Relaxed structures from a DFT study of interstitial Co at the perfect 60° dislocation in Si (Fd-3m)

They can include metastable forms and reference structures, such as a clean host or a free molecule. Learned potentials proposed many of the starting structures, and made any amorphous part.

The defect in the dipole's cell (CoSi576, charge +1, net moment 1.3 μB), relaxed in r2SCAN:
577
Lattice="18.2425 -18.9558 -1.0481 21.6862 18.9558 0.6063 0 0 15.3992" pbc="T T T"
Si 23.838 -0.403 -0.206
Si 25.982 0.446 -0.23
Si 17.621 -2.754 -0.07
Si 19.852 -16.192 0.036
Si 22.13 -15.396 0.038
Si 20.042 -6.718 0.049
Si 22.252 -5.923 0.044
Si 15.471 -3.59 0.003
Si 22.088 -3.558 -0.043
Si 24.295 -2.744 -0.025
Si 15.497 -15.41 0.085
Si 22.286 -13.028 0.081
Si 24.557 -12.266 0.115
Si 17.854 -12.24 0.1
Si 17.893 -9.882 0.113
Si 24.596 -9.871 0.107
Si 20.102 -9.081 0.084
Si 13.497 -6.825 0.149
Si 26.837 -6.646 0.11
Si 15.639 -5.942 0.087
Si 29.08 -3.296 0.113
Si 11.294 -3.174 0.144
Si 15.649 -13.064 0.151
Si 13.541 -9.142 0.184
Si 26.851 -9.071 0.162
Si 29.09 -5.749 0.169
Si 10.891 -0.925 0.331
Si 11.341 -9.871 0.354
Si 31.519 -2.554 0.354
Si 9.126 -6.142 0.483
Si 32.304 -0.233 0.509
Si 6.913 -6.793 0.606
Si 9.141 -3.857 0.594
Si 38.873 -0.425 0.589
Si 34.591 0.42 0.603
Si 34.964 2.763 0.746
Si 4.992 -2.747 0.765
Si 30.851 3.805 0.889
Si 33.034 6.783 0.9
Si 5.439 -0.411 0.982
Si 7.712 0.314 1.044
Si 1.199 0.417 1.014
Si 29.4 0.732 0.976
Si 30.836 6.095 0.992
Si 8.406 2.623 1.137
Si 28.604 9.856 1.133
Si 28.744 2.959 1.192
Si 10.845 3.295 1.339
Si 10.844 5.748 1.292
Si 26.475 6.756 1.269
Si 13.086 9.067 1.308
Si 26.416 9.089 1.274
Si 24.303 13.066 1.347
Si 24.479 3.573 1.429
Si 17.676 5.923 1.42
Si 24.311 5.925 1.365
Si 13.096 6.641 1.352
Si 19.89 6.717 1.414
Si 19.835 9.082 1.394
Si 15.336 9.887 1.364
Si 22.049 9.879 1.366
Si 22.094 12.241 1.399
Si 15.374 12.291 1.365
Si 17.654 13.043 1.416
Si 24.459 15.419 1.43
Si 15.623 2.733 1.483
Si 22.321 2.748 1.506
Si 17.831 3.556 1.496
Si 17.815 15.416 1.475
Si 20.117 16.199 1.492
Si 27.362 -0.273 1.626
Si 13.972 -0.45 1.669
Si 20.537 -0.407 1.705
Si 16.111 0.396 1.651
Si 22.718 0.404 1.698
Si 18.746 -3.561 1.873
Si 25.544 -3.494 1.923
Si 14.37 -2.799 1.921
Si 20.93 -2.755 1.857
Si 16.532 -16.225 1.993
Si 18.769 -15.392 1.964
Si 18.939 -13.032 2.015
Si 21.176 -12.233 2.004
Si 21.223 -9.864 2.009
Si 16.799 -9.089 2.043
Si 23.46 -9.075 2.021
Si 16.735 -6.736 2.013
Si 23.419 -6.695 1.978
Si 18.919 -5.922 1.965
Si 25.654 -5.878 2.012
Si 12.359 -3.903 2.049
Si 27.788 -2.608 1.973
Si 14.589 -12.25 2.084
Si 14.616 -9.915 2.105
Si 27.977 -9.914 2.106
Si 30.226 -6.606 2.124
Si 12.432 -6.184 2.126
Si 32.51 -5.847 2.242
Si 10.236 -9.16 2.312
Si 32.63 -3.451 2.284
Si 10.226 -6.861 2.372
Si 34.986 -2.739 2.373
Si 31.295 0.69 2.425
Si 35.542 -0.421 2.527
Si 37.804 0.39 2.505
Si 5.865 -5.97 2.553
Si 8.122 -2.949 2.553
Si 5.937 -3.642 2.66
Si 33.986 3.626 2.701
Si 10.843 -0.892 2.776
Si 31.788 2.944 2.794
Si 34.074 5.954 2.793
Si 2.219 -0.399 2.938
Si 8.566 -0.667 2.965
Si 4.498 0.406 2.959
Si 4.969 2.745 3.011
Si 29.737 6.805 2.959
Si 29.703 9.111 3.028
Si 7.311 3.47 3.067
Si 7.428 5.862 3.096
Si 27.709 3.624 3.215
Si 27.588 5.969 3.168
Si 9.715 6.606 3.194
Si 11.963 9.914 3.213
Si 25.321 9.912 3.191
Si 12.151 2.632 3.317
Si 14.287 5.886 3.296
Si 21.012 5.923 3.341
Si 16.519 6.708 3.33
Si 23.202 6.723 3.289
Si 16.476 9.091 3.298
Si 23.141 9.08 3.281
Si 18.716 9.875 3.317
Si 18.764 12.245 3.339
Si 25.347 12.245 3.25
Si 21.009 13.034 3.335
Si 18.996 2.757 3.439
Si 25.588 2.776 3.359
Si 14.396 3.503 3.372
Si 21.184 3.562 3.413
Si 21.186 15.395 3.408
Si 23.434 16.223 3.383
Si 12.688 0.313 3.497
Si 17.218 -0.415 3.616
Si 23.976 -0.388 3.615
Si 19.384 0.408 3.599
Si 26.172 0.474 3.563
Si 15.48 -3.594 3.847
Si 22.106 -3.547 3.799
Si 17.627 -2.758 3.785
Si 24.325 -2.738 3.813
Si 19.831 -16.194 3.88
Si 15.485 -15.423 3.93
Si 22.113 -15.392 3.883
Si 22.279 -13.025 3.928
Si 17.85 -12.245 3.948
Si 20.104 -9.079 3.931
Si 20.049 -6.713 3.893
Si 15.638 -5.948 3.941
Si 22.262 -5.916 3.888
Si 11.216 -2.992 3.856
Si 15.642 -13.069 3.991
Si 24.551 -12.262 3.96
Si 17.893 -9.884 3.961
Si 24.595 -9.869 3.954
Si 26.85 -9.069 4.01
Si 26.839 -6.644 3.96
Si 29.09 -5.754 4.022
Si 29.084 -3.305 3.964
Si 13.546 -9.175 4.061
Si 13.51 -6.866 4.053
Si 11.342 -9.899 4.205
Si 31.514 -2.631 4.214
Si 9.135 -6.095 4.322
Si 32.146 -0.318 4.34
Si 6.924 -6.769 4.445
Si 9.134 -3.797 4.419
Si 38.816 -0.425 4.422
Si 34.455 0.415 4.421
Si 5.013 -2.749 4.633
Si 34.947 2.746 4.598
Si 33.026 6.75 4.748
Si 1.144 0.419 4.85
Si 30.82 3.792 4.78
Si 5.543 -0.425 4.88
Si 30.813 6.086 4.864
Si 7.885 0.292 4.985
Si 8.441 2.629 4.999
Si 28.608 9.875 4.976
Si 10.852 5.755 5.146
Si 26.45 6.822 5.054
Si 26.405 9.139 5.089
Si 28.724 2.966 5.23
Si 10.862 3.305 5.197
Si 24.311 5.932 5.204
Si 13.101 6.646 5.202
Si 13.088 9.071 5.158
Si 19.831 9.087 5.245
Si 15.341 9.878 5.219
Si 22.048 9.882 5.215
Si 15.384 12.272 5.224
Si 24.306 13.06 5.201
Si 15.611 2.733 5.327
Si 22.314 2.754 5.343
Si 17.825 3.553 5.341
Si 24.47 3.576 5.275
Si 17.671 5.924 5.268
Si 19.886 6.719 5.262
Si 22.092 12.244 5.252
Si 17.66 13.029 5.274
Si 17.828 15.394 5.339
Si 24.468 15.416 5.293
Si 20.113 16.192 5.345
Si 13.838 -0.495 5.489
Si 20.564 -0.405 5.52
Si 16.003 0.384 5.481
Si 22.74 0.411 5.488
Si 27.248 -0.326 5.607
Si 18.754 -3.564 5.721
Si 20.937 -2.754 5.699
Si 16.519 -16.228 5.842
Si 18.761 -15.4 5.816
Si 23.412 -6.702 5.828
Si 18.927 -5.923 5.812
Si 12.286 -3.733 5.811
Si 25.532 -3.508 5.775
Si 14.372 -2.803 5.757
Si 27.779 -2.64 5.832
Si 18.932 -13.038 5.866
Si 14.601 -12.269 5.937
Si 21.171 -12.238 5.855
Si 21.218 -9.869 5.858
Si 16.803 -9.089 5.892
Si 23.456 -9.082 5.87
Si 16.744 -6.734 5.861
Si 12.384 -6.057 5.94
Si 25.646 -5.889 5.863
Si 14.632 -9.943 5.963
Si 27.974 -9.914 5.955
Si 30.223 -6.611 5.978
Si 32.511 -5.869 6.099
Si 32.631 -3.484 6.143
Si 10.243 -9.143 6.151
Si 10.22 -6.841 6.21
Si 34.975 -2.748 6.222
Si 35.471 -0.416 6.349
Si 37.756 0.39 6.347
Si 31.374 0.651 6.309
Si 29.083 0.886 6.341
Si 5.884 -5.966 6.406
Si 8.187 -2.948 6.426
Si 5.985 -3.635 6.52
Si 34.006 3.633 6.559
Si 34.08 5.958 6.646
Si 31.821 2.937 6.653
Si 2.164 -0.395 6.765
Si 4.438 0.416 6.766
Si 4.959 2.748 6.848
Si 29.719 6.839 6.815
Si 8.775 -0.725 6.921
Si 7.305 3.482 6.904
Si 7.423 5.869 6.939
Si 29.706 9.14 6.877
Si 27.569 3.9 7.018
Si 27.503 6.179 7.003
Si 9.712 6.609 7.042
Si 25.329 9.906 7.045
Si 14.286 5.878 7.148
Si 23.204 6.728 7.133
Si 23.143 9.083 7.128
Si 11.962 9.911 7.064
Si 25.363 12.243 7.101
Si 12.156 2.6 7.175
Si 25.564 2.787 7.21
Si 14.396 3.492 7.225
Si 21.015 5.922 7.186
Si 16.517 6.703 7.185
Si 16.475 9.087 7.157
Si 18.714 9.874 7.176
Si 18.757 12.246 7.205
Si 21.002 13.035 7.191
Si 23.412 16.222 7.231
Si 18.992 2.757 7.282
Si 21.179 3.561 7.256
Si 21.166 15.397 7.268
Si 17.213 -0.412 7.421
Si 12.754 0.286 7.42
Si 19.389 0.407 7.412
Si 25.953 0.432 7.437
Si 23.81 -0.401 7.47
Si 22.09 -3.558 7.646
Si 17.62 -2.754 7.625
Si 19.834 -16.199 7.729
Si 22.117 -15.402 7.733
Si 20.041 -6.719 7.744
Si 22.251 -5.924 7.737
Si 15.47 -3.59 7.699
Si 24.296 -2.739 7.656
Si 15.488 -15.426 7.789
Si 22.28 -13.032 7.777
Si 24.552 -12.27 7.812
Si 17.847 -12.246 7.799
Si 17.89 -9.886 7.811
Si 24.592 -9.876 7.805
Si 20.1 -9.083 7.781
Si 13.498 -6.825 7.846
Si 26.831 -6.652 7.811
Si 15.639 -5.942 7.783
Si 29.068 -3.313 7.823
Si 11.297 -3.173 7.843
Si 15.642 -13.075 7.85
Si 13.543 -9.143 7.879
Si 26.846 -9.077 7.86
Si 29.081 -5.764 7.876
Si 11.345 -9.875 8.05
Si 10.896 -0.924 8.031
Si 31.501 -2.645 8.055
Si 9.128 -6.137 8.183
Si 32.176 -0.346 8.25
Si 6.915 -6.787 8.306
Si 9.144 -3.853 8.294
Si 38.77 -0.411 8.284
Si 34.456 0.412 8.3
Si 4.995 -2.751 8.462
Si 34.953 2.74 8.455
Si 30.822 3.827 8.618
Si 33.035 6.776 8.592
Si 5.445 -0.415 8.678
Si 7.716 0.313 8.741
Si 1.136 0.415 8.713
Si 30.825 6.117 8.705
Si 28.983 0.952 8.76
Si 8.407 2.622 8.835
Si 28.6 9.864 8.836
Si 28.629 3.205 8.922
Si 10.847 3.294 9.037
Si 10.845 5.746 8.99
Si 26.423 6.848 8.966
Si 13.086 9.062 9.007
Si 26.39 9.156 8.973
Si 24.307 13.055 9.045
Si 24.443 3.584 9.12
Si 17.678 5.924 9.119
Si 24.291 5.939 9.061
Si 13.097 6.638 9.05
Si 19.893 6.715 9.112
Si 19.837 9.081 9.094
Si 15.337 9.878 9.078
Si 22.051 9.878 9.064
Si 22.095 12.238 9.098
Si 15.372 12.278 9.094
Si 17.647 13.045 9.138
Si 24.462 15.409 9.128
Si 15.625 2.733 9.181
Si 22.291 2.755 9.198
Si 17.834 3.556 9.193
Si 17.792 15.421 9.218
Si 20.093 16.201 9.211
Si 16.119 0.396 9.346
Si 13.979 -0.448 9.366
Si 20.501 -0.412 9.386
Si 27.157 -0.301 9.396
Si 22.666 0.407 9.367
Si 20.925 -2.757 9.548
Si 18.743 -3.565 9.567
Si 25.509 -3.505 9.615
Si 14.374 -2.799 9.62
Si 16.53 -16.22 9.697
Si 18.769 -15.395 9.662
Si 18.936 -13.032 9.713
Si 21.173 -12.237 9.701
Si 21.217 -9.868 9.706
Si 16.795 -9.094 9.74
Si 23.453 -9.084 9.718
Si 16.732 -6.74 9.71
Si 23.404 -6.704 9.675
Si 18.916 -5.925 9.661
Si 25.635 -5.893 9.709
Si 12.362 -3.902 9.748
Si 27.742 -2.627 9.67
Si 14.579 -12.261 9.782
Si 14.61 -9.922 9.801
Si 27.967 -9.928 9.804
Si 30.203 -6.633 9.83
Si 12.435 -6.183 9.824
Si 10.239 -9.156 10.008
Si 32.483 -5.854 9.968
Si 32.545 -3.453 10.029
Si 31.001 0.698 10.001
Si 10.23 -6.857 10.07
Si 34.914 -2.728 10.114
Si 37.719 0.402 10.232
Si 5.867 -5.968 10.254
Si 8.126 -2.948 10.252
Si 35.401 -0.389 10.261
Si 5.941 -3.641 10.358
Si 33.971 3.594 10.405
Si 10.85 -0.892 10.476
Si 31.762 2.884 10.5
Si 34.057 5.933 10.488
Si 2.209 -0.402 10.616
Si 4.492 0.403 10.646
Si 8.573 -0.666 10.663
Si 4.964 2.741 10.703
Si 29.726 6.822 10.67
Si 29.704 9.125 10.734
Si 7.307 3.465 10.762
Si 7.423 5.855 10.793
Si 27.585 3.813 10.893
Si 27.528 6.113 10.87
Si 9.711 6.596 10.892
Si 11.957 9.895 10.911
Si 25.316 9.921 10.917
Si 12.153 2.631 11.016
Si 14.289 5.883 10.996
Si 21.008 5.922 11.044
Si 16.522 6.702 11.035
Si 23.195 6.729 10.994
Si 16.479 9.084 11.007
Si 23.138 9.083 10.984
Si 18.72 9.868 11.022
Si 18.768 12.239 11.046
Si 25.348 12.25 10.962
Si 21.013 13.031 11.036
Si 18.99 2.756 11.141
Si 25.536 2.802 11.058
Si 14.4 3.5 11.072
Si 21.175 3.562 11.117
Si 21.189 15.392 11.106
Si 23.437 16.216 11.081
Si 12.695 0.313 11.197
Si 17.218 -0.416 11.318
Si 23.835 -0.398 11.307
Si 19.383 0.407 11.302
Si 25.976 0.471 11.27
Si 15.482 -3.595 11.547
Si 22.088 -3.554 11.497
Si 17.63 -2.76 11.485
Si 24.297 -2.739 11.511
Si 19.835 -16.195 11.575
Si 22.113 -15.398 11.579
Si 15.575 -15.332 11.639
Si 22.273 -13.034 11.625
Si 17.878 -12.211 11.649
Si 20.111 -9.07 11.631
Si 20.046 -6.71 11.592
Si 15.639 -5.95 11.64
Si 22.256 -5.919 11.588
Si 11.22 -2.993 11.557
Si 15.676 -13.004 11.696
Si 24.541 -12.279 11.659
Si 17.903 -9.862 11.661
Si 24.574 -9.894 11.653
Si 26.823 -9.112 11.709
Si 26.782 -6.708 11.66
Si 29.011 -5.855 11.722
Si 28.932 -3.458 11.66
Si 13.546 -9.177 11.759
Si 13.511 -6.868 11.752
Si 11.341 -9.901 11.901
Si 31.231 -2.719 11.904
Si 9.137 -6.094 12.022
Si 6.925 -6.764 12.149
Si 9.136 -3.796 12.119
Si 30.786 -0.399 12.072
Si 38.83 -0.428 12.096
Si 5.018 -2.749 12.33
Si 34.689 0.643 12.287
Si 35.052 2.932 12.338
Si 33.024 6.749 12.444
Si 1.154 0.419 12.529
Si 30.829 3.777 12.467
Si 5.545 -0.424 12.569
Si 30.818 6.074 12.56
Si 7.886 0.292 12.68
Si 8.44 2.628 12.696
Si 28.698 3.007 12.732
Si 28.607 9.882 12.682
Si 10.85 5.751 12.845
Si 26.444 6.833 12.815
Si 26.404 9.148 12.823
Si 10.862 3.302 12.896
Si 24.302 5.943 12.914
Si 13.1 6.641 12.902
Si 13.086 9.065 12.858
Si 19.835 9.08 12.947
Si 15.338 9.877 12.923
Si 22.05 9.879 12.919
Si 15.378 12.276 12.931
Si 24.31 13.059 12.911
Si 15.611 2.732 13.031
Si 17.827 3.548 13.048
Si 24.451 3.589 12.987
Si 17.674 5.918 12.973
Si 19.888 6.713 12.968
Si 22.097 12.241 12.952
Si 17.655 13.031 12.973
Si 17.823 15.4 13.036
Si 24.476 15.415 12.993
Si 20.115 16.191 13.039
Si 22.302 2.754 13.054
Si 13.841 -0.496 13.192
Si 20.545 -0.407 13.242
Si 27.036 -0.381 13.249
Si 16.008 0.383 13.187
Si 22.713 0.41 13.223
Si 28.992 0.749 13.175
Si 32.578 0.597 13.263
Si 18.751 -3.566 13.424
Si 20.934 -2.756 13.405
Si 16.556 -16.209 13.55
Si 18.788 -15.391 13.52
Si 23.396 -6.713 13.531
Si 18.926 -5.925 13.515
Si 12.286 -3.736 13.512
Si 25.489 -3.532 13.483
Si 14.373 -2.805 13.458
Si 27.715 -2.667 13.536
Si 18.943 -13.029 13.567
Si 14.588 -12.273 13.643
Si 21.178 -12.237 13.557
Si 21.216 -9.87 13.56
Si 16.799 -9.091 13.594
Si 23.451 -9.09 13.572
Si 16.741 -6.735 13.564
Si 12.384 -6.061 13.64
Si 25.624 -5.911 13.566
Si 14.625 -9.945 13.666
Si 27.971 -9.918 13.655
Si 30.213 -6.617 13.673
Si 10.241 -9.15 13.849
Si 32.496 -5.821 13.782
Si 32.574 -3.404 13.81
Si 10.218 -6.846 13.909
Si 34.973 -2.707 13.895
Si 5.884 -5.963 14.109
Si 8.186 -2.948 14.126
Si 35.655 -0.411 14.104
Si 37.889 0.394 14.062
Si 5.984 -3.632 14.222
Si 31.747 2.772 14.317
Si 33.929 3.629 14.273
Si 2.181 -0.393 14.448
Co 30.796 0.535 14.402
Si 34.057 5.955 14.356
Si 4.448 0.417 14.457
Si 4.962 2.749 14.546
Si 29.728 6.826 14.509
Si 8.769 -0.724 14.621
Si 7.307 3.481 14.604
Si 7.422 5.867 14.639
Si 29.704 9.129 14.575
Si 27.654 3.739 14.709
Si 27.551 6.053 14.701
Si 9.711 6.606 14.742
Si 14.284 5.876 14.849
Si 23.206 6.728 14.847
Si 23.145 9.083 14.835
Si 11.961 9.907 14.764
Si 25.333 9.901 14.774
Si 25.365 12.24 14.816
Si 12.153 2.599 14.876
Si 25.575 2.782 14.9
Si 14.394 3.491 14.927
Si 21.017 5.919 14.896
Si 16.516 6.699 14.884
Si 16.476 9.082 14.854
Si 18.715 9.869 14.871
Si 18.763 12.239 14.893
Si 21.006 13.032 14.885
Si 23.421 16.226 14.924
Si 18.996 2.755 14.992
Si 21.184 3.558 14.972
Si 21.181 15.393 14.954
Si 17.215 -0.412 15.134
Si 12.75 0.285 15.12
Si 19.392 0.406 15.136
